Calculated properties

crystal  space group  system  functional  remark  computed band gap [eV]  measured
cubic Mn23C6  Fm-3m, #225  at 1.5 gigapascals  r2SCAN  doubtful  0.00  -
tetragonal Al4Ag2PtIr  P4mm, #99  ε_[100] = -1.5%, uniaxial  r²SCAN+SOC  -  0.00  -
hexagonal Sn3BaO4  P-62c, #190  -  r²SCAN+rVV10  -  2.12  -
tetragonal NiCo2Fe4Mn  I4/mmm, #139  -  rVV10  -  0.00  -
tetragonal SnAg6SO8  I41/amd, #141  (110) plane strained biaxially by -1%  r2SCAN  -  0.00  -
tetragonal Mg3Co4Ge  P4/mmm, #123  at 10 gigapascals  PBEsol  -  0.00  -
monoclinic RuScCa2O6  C2/m, #12  keeping the Sr2ScRuO6 lattice  PBEsol+DMFT  -  1.14  -
triclinic C10H10FeN4O10  P-1, #2  at 4.5 gigapascals  optB88-vdW  doubtful: the cells may be in different spin or electronic states, so their differences needn't come from the stated change  0.23  -
AuAlSe2  R-3m  -  r2SCAN  -  1.48  -
L12 AgPt3  -  -  N12-SX  -  0.00  -
monoclinic Cd3MnMg4S4Te4  Cm, #8  -  PBEsol+DMFT  -  2.00  -
trigonal Sn2In3Ni4Sb  P3m1, #156  (0001) plane strained biaxially by -3.6%  PBEsol  -  0.00  -
cubic Al12W  Im-3, #204  -  PBEsol  -  0.00  -
tetragonal TaRb2FrTe4  I-42m, #121  I-42m ordering  HSE06  -  2.09  -
tetragonal Al3Rh2Fe  P4/mmm, #123  -  LDA  -  0.00  -
GaB3N2P2  -  2D form  N12-SX  -  2.61  -
HgZnSe2  Pmc21  -  PBEsol  -  0.00  -
monoclinic ZrAu2K2Te4  P2, #3  C222 ordering, 50% unlike pairs  HSE06  -  1.35  -
monoclinic MgZnAsO4F  C2/c, #15  -  B3LYP  -  5.01  -
tetragonal TaScN2O  P4mm, #99  at 10 gigapascals  PBEsol  -  0.82  -
rhombohedral ordered Hg0.8Zn0.2Se0.4Te0.6  R3m, #160  +3% shear, axes [0001] and [1-100]  HSE06  -  0.00  -
Ca3Al3Sn2TaO14  P321  -  HSE06  -  4.83  -
orthorhombic PtCuRuTa  Pmmm, #47  -  PBEsol  -  0.00  -
hexagonal In3ScC3  P63/mmc, #194  -  evGW0@r²SCAN  -  1.01  -
trigonal InScSe2  P-3m1, #164  -  PBEsol  -  0.00  -
stannite CdCu2SiTe4  I-42m, #121  -  SOGGA11-X  -  2.96  -
tetragonal ordered Ta0.5Nb0.5  P4/mmm, #123  -  LDA  -  0.00  -
hexagonal AlMnLa3S7  P63, #173  ferromagnetic  GW (G0W0 from r²SCAN)  -  3.01  -
Na4Y2ScInTe8  C2/m  -  HSE06  -  0.29  -
1T-niobium(IV) sulfide  -  at 1.5 gigapascals  rVV10  -  0.00  NbS2 (phase not stated) at ambient pressure: band gap 0 eV (a metal, no gap)
hexagonal Zn4Co2Y3  P-6, #174  -  HSE06  -  0.00  -
hexagonal Cu2Nb  P6/mmm, #191  -  PBEsol  -  0.00  -